Computed values

r2SCAN predicts that SrPtSi₃ (space group I4mm) has a N(E) within ~0.2 eV of EF of 0.292 states/eV per atom, a direction-averaged Drude plasma frequency of 4.790 eV, a basal-plane Drude plasma energy ħω_p of 5.082 eV, an unscreened plasma frequency along c of 4.146 eV, a product of resistivity and electron mean free path, averaged over directions of 16.67 10⁻¹⁶ Ω m² and a (ρλ)_ab of 15.43 10⁻¹⁶ Ω m².
HSE06 predicts that Ti2NAs (space group P63/mmc) has a formation energy of -1.40 eV atom⁻¹.